Calculated properties

According to DFT (r2SCAN), interstitial H in amorphous In-Ga-Zn oxide (In:Ga:Zn = 1:4:1) (174-atom sample no. 8) (remark: a learned potential made the glass; not checked against measurements; the RPA puts such levels lower in energy) has an Ec − E(+1/-1) between the ground-state sites of the two charge states (q = -1: hydride only) of -0.71 eV and an energy of the conduction band minimum relative to the (+1/-1) transition level, between each charge state's most favourable site of -0.53 eV.
According to DFT (r2SCAN), N_O in amorphous In-Ga-Zn-O (In:Ga:Zn = 1:1:2) (per-site values, averaged) (remark: a learned potential made the glass; not checked against measurements, and a related check on crystals missed; the RPA puts such levels lower in energy) has a (-/+) thermodynamic transition level below the conduction band edge of 0.83 eV.
At the DD-PBE0 level, a-Ga-Zn-O (Ga:Zn = 1:2) containing an H_i defect (156-atom supercell, sample 5) (remark: a learned potential made the glass; not checked against measurements) shows an Ec − E(+1/-1) between the ground-state sites of the two charge states (q = -1: hydride only) of 0.35 eV and an energy of the conduction band minimum relative to the (+1/-1) transition level, between each charge state's most favourable site of 0.44 eV.
According to HISS, interstitial H in amorphous InGaZnO4 of low density (4.75 g/cm³) (mean over samples) (remark: a learned potential made the glass; not checked against measurements) has an Ec − E(+1/-1) between the ground-state sites of the two charge states (q = -1: hydride only) of -0.28 eV and an energy of the conduction band minimum relative to the (+1/-1) transition level, between each charge state's most favourable site of -0.03 eV.